Crystal; Space group; Theory; HSE06 Rashba fraction of the CBM spin texture [%]; Fraction of the CBM spin texture along a single axis (HSE06) [%]; Overall single-axis fraction of the CBM spin texture (HSE06) [%]; ΔE_valley (VBM, HSE06) [meV]; E_g^dir − E_g (HSE06+SOC) [eV]
Sn3GeTe4; R3m; HSE06 with spin-orbit coupling; 100; 50; 50; 0.000; 0.00